Computed values

r²SCAN molecular dynamics run on fluorinated monoclinic HfO2(001), with 7.6 bridging F per nm², then modified (added HF: 0.9 per nm²), recoil ejection of HfF from the surface, 14.12 eV recoil of HfF as a whole along the outward surface normal, with 4 Hf-O and 2 Hf-F bonds to the surface and Hf 1.74 Å below the highest atom, 1.06 nm² cell, 0 K, single trajectory (remark: may be off, as the trajectory didn't conserve energy well) finished: angle of its flight from the normal (as the HfF3(OH) comes clear) = 26 degrees, kinetic energy of its lateral motion (as the HfF3(OH) comes clear) = 0.50 eV, kinetic energy of its rotation and vibration (as the HfF3(OH) comes clear) = 0.57 eV, kinetic energy of the slab (as the HfF3(OH) comes clear) = 1.87 eV, largest displacement in the slab (as the HfF3(OH) comes clear) = 3.27 Å
r²SCAN molecular dynamics run on monolayer of MoS2, then modified (S replaced by 2 O: 11.5 per nm²), recoil ejection of MoO4 from the surface, recoil of 24.06 eV along the outward normal given to the entire MoO4 group with the ligands it shares with neighbours, 2 Mo–O and 3 O–Mo surface bonds, Mo 1.85 Å beneath the top atom, cell area 1.40 nm², 0 K, one trajectory finished: angle of its flight from the normal (as the MoO3 comes clear) = 23 degrees, kinetic energy of its lateral motion (as the MoO3 comes clear) = 0.45 eV, kinetic energy of its rotation and vibration (as the MoO3 comes clear) = 3.52 eV, kinetic energy of the slab (as the MoO3 comes clear) = 5.03 eV, largest displacement in the slab (as the MoO3 comes clear) = 4.21 Å
r²SCAN molecular dynamics run on initially clean Al(111) with 3.6 Br atoms added per nm², recoil ejection of Br from the surface, T = 0 K, cell area A = 0.83 nm², E_recoil = 3.5 eV, outward and ⊥ surface, outermost Br bound to 1 surface Al, single trajectory finished: angle of its flight from the normal (as the BrAl comes clear) = 5 degrees, kinetic energy of its lateral motion (as the BrAl comes clear) = 0.00 eV, kinetic energy of its rotation and vibration (as the BrAl comes clear) = 0.75 eV, kinetic energy of the slab (as the BrAl comes clear) = 0.13 eV, largest displacement in the slab (as the BrAl comes clear) = 0.22 Å
r²SCAN molecular dynamics run on initially clean Cu(111) with 1.5 H atoms added per nm², recoil ejection of Cu from the surface, one trajectory following a 4.851 eV push of Cu directly away from the surface along its normal, 9 Cu-Cu and 1 Cu-H bonds holding it, 0.96 Å beneath the uppermost atom, 0.66 nm² cell at 0 K finished: angle of its flight from the normal (as the CuH comes clear) = 23 degrees, kinetic energy of its lateral motion (as the CuH comes clear) = 0.05 eV, kinetic energy of its rotation and vibration (as the CuH comes clear) = 0.02 eV, kinetic energy of the slab (as the CuH comes clear) = 0.11 eV, largest displacement in the slab (as the CuH comes clear) = 0.19 Å
r²SCAN molecular dynamics run on initially bare Si(100), with buckled dimers (p(2×2)), then modified (added Cl: 13.5 per nm²), recoil ejection of SiCl3 from the surface, kick along the outward normal to the group SiCl3 as a whole, which has 1 Si-Si bond to the surface and whose Si lies 1.88 Å below the highest atom, 1.18 nm² cell at 0 K, one trajectory after a recoil of 3.445 eV (remark: may be off, as the trajectory didn't conserve energy well) finished: angle of its flight from the normal (as the Si2Cl5 comes clear) = 14 degrees, kinetic energy of its lateral motion (as the Si2Cl5 comes clear) = 0.01 eV, kinetic energy of its rotation and vibration (as the Si2Cl5 comes clear) = 0.23 eV, kinetic energy of the slab (as the Si2Cl5 comes clear) = 0.26 eV, largest displacement in the slab (as the Si2Cl5 comes clear) = 1.47 Å
r²SCAN molecular dynamics run on rearranged form of amorphous SiO2 with free OH, then modified (added HF: 5.5 per nm²), recoil ejection of H from the surface, kick along the outward normal to the H atom and not to its ligands, which has 1 H-F bond to the surface or its ligands and lies 2.42 Å below the highest atom, 1.45 nm² cell at 0 K, one trajectory after a recoil of 6.378 eV (remark: a learned potential made the glass) finished: angle of its flight from the normal (as the H comes clear) = 21 degrees, kinetic energy of its lateral motion (as the H comes clear) = 0.03 eV, kinetic energy of the slab (as the H comes clear) = 0.25 eV, largest displacement in the slab (as the H comes clear) = 0.37 Å